* Y2PdPt5 in Pbam: DFT-r2SCAN average Y Bader charge 1.79 e, average Pd Bader charge -0.34 e, average Pt Bader charge -0.65 e
* Y$_2$MnGa$_{10}$ in I4/mmm: DFT-r2SCAN average Y Bader charge 1.64 e, average Mn Bader charge 0.16 e, average Ga Bader charge -0.34 e
* C$_{24}$H$_{10}$N$_2$Na$_2$O$_{18}$Zn$_4$ in C2/m: r2SCAN+rVV10 average Na Bader charge 0.91 e, average Zn Bader charge 1.37 e, average C Bader charge 0.67 e, average O Bader charge -1.27 e, average N Bader charge -1.31 e, average H Bader charge 0.21 e
* Cs$_5$BrCl$_4$ in I4/m: r2SCAN+rVV10 average Cs Bader charge 0.85 e, average Br Bader charge -0.83 e, average Cl Bader charge -0.86 e